Computed values

HSE06 on r2SCAN geometries predicts that a Zn atom (bonded to 4 O; 3.48 Å from the defect) at an O vacancy holding one H (charge +1; as H on metal; the missing O was bonded to 4 Zn; nearest metals Zn at 1.9 Å, Zn at 1.9 Å, Zn at 2.4 Å, Zn at 3.1 Å and Zn at 3.2 Å) in amorphous indium zinc oxide with an atomic In:Zn ratio of 1:2 (remark: such values missed their lab check; a learned potential made the glass) has a quadrupole coupling C_Q of ⁶⁷Zn of -15.9 MHz.
HSE06 on r2SCAN geometries gives a Zn atom (bonded to 4 O; to 5 O without the defect; 3.68 Å from the defect) at an O vacancy holding one H (charge -1; as H on metal; the missing O was bonded to 1 Ga and 3 Zn; nearest metals Ga at 1.8 Å, Zn at 2.1 Å, Zn at 2.2 Å, Zn at 2.8 Å and Zn at 3.2 Å) in amorphous gallium zinc oxide with an atomic Ga:Zn ratio of 1:2 (remark: such values missed their lab check; a learned potential made the glass; metals trap two of the electrons, and in HSE06 such forms are almost never as stable as charge +1) a quadrupole coupling C_Q of ⁶⁷Zn of -14.6 MHz.
r²SCAN gives a Zn atom (bonded to 5 O at 1.94 to 2.22 Å) in amorphous In-Zn oxide (In:Zn = 1:1) (defect-free, quenched sample 7) (remark: such values missed their lab check; a learned potential made the glass; the sign means little, as η is near 1) a quadrupole coupling C_Q of ⁶⁷Zn of -30.3 MHz and a field-gradient asymmetry η of 0.99.
LAK on r2SCAN geometries gives a Zn atom (neighbours O at 1.85, 1.96 and 2.04 Å; H at 1.65 Å; nearest metal Zn at 2.68 Å; 1.65 Å from the defect) at an O vacancy holding one H (charge +1; as H on metal; the missing O was bonded to 1 In, 1 Ga and 2 Zn; nearest metals Zn at 1.9 Å, Zn at 2.0 Å, Ga at 2.1 Å, In at 2.4 Å and In at 3.3 Å) in amorphous multicomponent oxide with In, Ga and Zn cations in a mole ratio of 2:3:1 (remark: such values missed their lab check; a learned potential made the glass) a quadrupole coupling C_Q of ⁶⁷Zn of -23.8 MHz and a field-gradient asymmetry η of 0.67.
HSE06 on r2SCAN geometries gives a Zn atom (bonded to 4 O; 3.76 Å from the defect) at an O vacancy holding one H (charge +1; as H on metal; the missing O was bonded to 4 Zn; nearest metals Zn at 1.6 Å, Zn at 2.0 Å, Zn at 2.1 Å, Zn at 2.9 Å and Zn at 3.5 Å) in amorphous gallium zinc oxide with an atomic Ga:Zn ratio of 1:5 (remark: such values missed their lab check; a learned potential made the glass; the sign means little, as η is near 1) a quadrupole coupling C_Q of ⁶⁷Zn of -24.1 MHz.
r²SCAN gives a Zn atom (bonded to 4 O at 1.91 to 2.05 Å) in amorphous indium zinc oxide with an atomic In:Zn ratio of 1:5 (pristine, quenched model 5) (remark: such values missed their lab check; a learned potential made the glass) a quadrupole coupling C_Q of ⁶⁷Zn of 28.4 MHz and a field-gradient asymmetry η of 0.67.
HSE06 on r2SCAN geometries predicts that a Zn atom (bonded to 4 O; 3.86 Å from the defect) at an O vacancy holding two H (charge 0; as two H on metals; the missing O was bonded to 3 Ga; nearest metals Ga at 1.9 Å, Ga at 2.1 Å, Ga at 2.6 Å, Ga at 3.0 Å and Ga at 3.4 Å) in amorphous gallium zinc oxide with an atomic Ga:Zn ratio of 5:1 (remark: such values missed their lab check; a learned potential made the glass; the sign means little, as η is near 1) has a quadrupole coupling C_Q of ⁶⁷Zn of -21.4 MHz.
r²SCAN gives a Zn atom (bonded to 4 O at 1.97 to 2.01 Å) in amorphous multicomponent oxide with In, Ga and Zn cations in a mole ratio of 3:2:1 (pristine, quenched model 7) (remark: such values missed their lab check; a learned potential made the glass; the sign means little, as η is near 1) a quadrupole coupling C_Q of ⁶⁷Zn of 16.3 MHz and a field-gradient asymmetry η of 0.95.
r²SCAN predicts that a Zn atom (bonded to 4 O; 3.51 Å from the defect) at an O vacancy (charge 0; the missing O was bonded to 2 Ga and 1 Zn; nearest metals Ga at 1.5 Å, Ga at 1.7 Å, Zn at 2.0 Å, Zn at 3.5 Å and Ga at 3.6 Å) in amorphous multicomponent oxide with In, Ga and Zn cations in a mole ratio of 1:1:2 (remark: such values missed their lab check; a learned potential made the glass) has a quadrupole coupling C_Q of ⁶⁷Zn of -12.0 MHz and a field-gradient asymmetry η of 0.82.
HSE06 on r2SCAN geometries predicts that a Zn atom (bonded to 4 O; 3.60 Å from the defect) at interstitial H (charge +1; as a hydroxyl; nearest metals Zn at 2.4 Å, Zn at 2.4 Å, Zn at 2.5 Å, Zn at 2.7 Å and In at 2.7 Å) in amorphous multicomponent oxide with In, Ga and Zn cations in a mole ratio of 1:1:4 (remark: such values missed their lab check; a learned potential made the glass; the sign means little, as η is near 1) has a quadrupole coupling C_Q of ⁶⁷Zn of -15.2 MHz.
r²SCAN gives a Zn atom (bonded to 5 O; 2.45 Å from the defect) at two interstitial H from a split H2 (charge 0; as one H on metal and a hydroxyl; the metals nearest to either H are Zn at 1.6 Å, Zn at 1.7 Å, Zn at 2.5 Å, Zn at 2.5 Å and In at 2.7 Å) in amorphous indium zinc oxide with an atomic In:Zn ratio of 1:3 (remark: such values missed their lab check; a learned potential made the glass; includes a lasting rearrangement of the glass) a quadrupole coupling C_Q of ⁶⁷Zn of 13.2 MHz and a field-gradient asymmetry η of 0.47.
LAK on r2SCAN geometries predicts that a Zn atom (bonded to 4 O; 3.06 Å from the defect) at an O vacancy (charge +2; the missing O was bonded to 2 In and 2 Zn; nearest metals Zn at 2.1 Å, In at 2.2 Å, In at 2.4 Å, Zn at 3.1 Å and In at 3.8 Å) in amorphous In-Ga-Zn oxide (In:Ga:Zn = 3:1:1) (remark: such values missed their lab check; a learned potential made the glass) has a quadrupole coupling C_Q of ⁶⁷Zn of -18.9 MHz.
HSE06 on r2SCAN geometries predicts that a Zn atom (bonded to 4 O at 1.94 to 2.10 Å) in amorphous multicomponent oxide with In, Ga and Zn cations in a mole ratio of 1:3:2 (pristine, quenched model 6) (remark: such values missed their lab check; a learned potential made the glass) has a quadrupole coupling C_Q of ⁶⁷Zn of 35.8 MHz.
LAK on r2SCAN geometries predicts that a Zn atom (with a share of the trapped electrons; neighbours O at 1.95, 2.08 and 2.13 Å; nearest metal Ga at 2.40 Å; 1.39 Å from the defect) at an O vacancy (charge 0; the missing O was bonded to 2 Ga and 1 Zn; nearest metals Zn at 1.4 Å, Ga at 1.7 Å, Ga at 3.0 Å, Ga at 3.1 Å and Ga at 3.4 Å) in amorphous gallium zinc oxide with an atomic Ga:Zn ratio of 1:1 (remark: such values missed their lab check; a learned potential made the glass; the sign means little, as η is near 1) has a quadrupole coupling C_Q of ⁶⁷Zn of -20.7 MHz and a field-gradient asymmetry η of 0.99.
HSE06 on r2SCAN geometries predicts that a Zn atom (bonded to 4 O; 3.98 Å from the defect) at interstitial H (charge -1; as a hydroxyl; nearest metals Zn at 2.4 Å, Zn at 2.4 Å, Zn at 2.4 Å, Ga at 2.6 Å and In at 2.7 Å) in amorphous multicomponent oxide with In, Ga and Zn cations in a mole ratio of 5:1:6 (remark: such values missed their lab check; a learned potential made the glass; it may ionize in a larger cell; metals trap two of the electrons, and in HSE06 such forms are almost never as stable as charge +1; includes a lasting rearrangement of the glass) has a quadrupole coupling C_Q of ⁶⁷Zn of -17.9 MHz.
LAK on r2SCAN geometries predicts that a Zn atom (bonded to 4 O; 2.50 Å from the defect) at interstitial H (charge +1; as a hydroxyl; nearest metals Zn at 2.5 Å, Zn at 2.5 Å, Ga at 2.5 Å, In at 2.7 Å and In at 3.2 Å) in amorphous multicomponent oxide with In, Ga and Zn cations in a mole ratio of 2:1:2 (remark: such values missed their lab check; a learned potential made the glass) has a quadrupole coupling C_Q of ⁶⁷Zn of 19.3 MHz.